{"formula": "scandium iridium cobalt boride ScIrCoB₂", "sg": "I-4m2", "case": "neutral missing B atom (v_B), 25-atom cell", "xc": "r2SCAN+rVV10", "average DOS within approximately ±0.4 eV of the Fermi level [states/eV per atom]": 0.533}
{"formula": "barium nickel oxide Ba₃NiO₄", "sg": "R-3c", "case": "Na atom occupying a Ba lattice site (Na_Ba), 1 in 12", "xc": "N12", "net μ_spin per cell [Bohr magnetons]": 8.998, "largest single-site spin moment (m_max) [Bohr magnetons]": 1.335}
{"formula": "barium manganese copper silicide Ba₄MnCuSi₆", "sg": "Fmm2", "xc": "MS1", "remark": "not the ground state; doubtful: it includes the strain energy of another functional's geometry", "enthalpy of formation [eV per atom]": -0.3}
{"formula": "lanthanum gold oxide LaAuO", "sg": "P4/nmm", "case": "(101) face, 10.6 Å film", "xc": "DFT (r2SCAN)", "VBM depth below vacuum [eV]": 4.2}
{"formula": "scandium aluminum nitride ScAl₅N₆", "sg": "P31m", "case": "(10-10) face, 9.6 Å film", "xc": "hybrid DFT (HSE06)", "⟨dNN⟩ [angstrom]": 1.850, "slab thickness between the outermost nuclei [angstrom]": 8.239, "closest atom–atom distance [angstrom]": 1.772}
{"formula": "cadmium mercury selenide Cd₄HgSe₅", "sg": "R3m", "case": "(11-20) face, 8.6 Å film", "xc": "DFT (LDA)", "remark": "doubtful: it includes the strain energy of another functional's geometry", "specific surface energy [J/m^2]": 0.4}
{"formula": "cesium lithium iron sulfide CsLiFeS₂", "sg": "Cmme", "case": "As atom occupying a S lattice site (As_S), 1 in 12", "xc": "N12", "remark": "doubtful: the moment doesn't fit the electron count, so bands are partly filled on this k-mesh", "net μ_spin per cell [Bohr magnetons]": 22.77, "largest single-site spin moment (m_max) [Bohr magnetons]": 3.175}
{"formula": "zirconium niobium carbide Zr₅NbC₆", "sg": "C2/m", "case": "(010) face, 14.7 Å film", "xc": "hybrid DFT (HSE06)", "average DOS within approximately ±0.2 eV of the Fermi level [states/eV per atom]": 0.191}
{"formula": "CsRu2As2", "sg": "I4/mmm", "xc": "DFT (PBEsol)", "K0 [GPa]": 43}
{"formula": "CsKIn₃ intermetallic", "sg": "I4/mmm", "xc": "PET-OMat-S (machine-learned potential)", "enthalpy of formation [eV per atom]": -0.1}
{"formula": "TaMo₂ intermetallic", "sg": "P4/mmm", "xc": "EAM (force field)", "lowest q = 0 optical phonon frequency ν_opt (minus sign if imaginary) [cm^-1]": 83.97}
{"formula": "Al₈As₃PSb₄", "sg": "R-3m", "xc": "PET-MAD-S 1.6 (machine-learned potential)", "Hill shear modulus [GPa]": 34.78, "isotropic Young's modulus in the Voigt–Reuss–Hill (VRH) scheme [GPa]": 90.43, "C11 [GPa]": 118.0, "C12 [GPa]": 52.20, "C13 [GPa]": 55.32, "C33 [GPa]": 116.6}